Calculated properties

ligand exchange between TiBr4 and SiH3N(CH3)2 to give Ti(N(CH3)2)Br3 and SiH3Br in the gas phase
functional: transition-state theory with Eckart tunneling on PBE0-D3(BJ)//ωB97X-D3(BJ)
remark: not checked against measurements
log₁₀[k∞(100 °C)/(cm³ molec⁻¹ s⁻¹)]: -21.2
log₁₀[k∞(200 °C)/(cm³ molec⁻¹ s⁻¹)]: -20.0
log₁₀[k∞(300 °C)/(cm³ molec⁻¹ s⁻¹)]: -19.2
log₁₀[k∞(400 °C)/(cm³ molec⁻¹ s⁻¹)]: -18.5

gas-phase abstraction reaction of BBr3 with CH3 to give BBr2 and CH3Br
functional: transition-state theory with Eckart tunneling on PW6B95-D3(BJ)//ωB97X-D3(BJ)
log₁₀[k∞(100 °C)/(cm³ molec⁻¹ s⁻¹)]: -26.9
log₁₀[k∞(200 °C)/(cm³ molec⁻¹ s⁻¹)]: -23.9
log₁₀[k∞(300 °C)/(cm³ molec⁻¹ s⁻¹)]: -22.0
log₁₀[k∞(400 °C)/(cm³ molec⁻¹ s⁻¹)]: -20.6